DFT results

Cl on a Cu site at the metastable structure of the coincident-site interface of θ-CuAl₂(001) (Al termination) with WC-type TaN(0001) (Ta termination) (solute replacing Cu, d = 2.0 Å from the interface plane, solute density 1/1.08 nm⁻², coincidence cell 3:15, twist 15°, ε(TaN) = 0.1%, -3.7%) was studied in DFT-r2SCAN (remark: not checked against measurements; an idealized interface, with no sites tried inside the TaN; the clean interface may be only metastable; may depend strongly on the coverage; the solute relaxes over 1 Å off that site), where its segregation energy from its most stable form, off the lattice sites beside an empty Cu site, in bulk CuAl2 (negative if bound) equals -1.01 eV.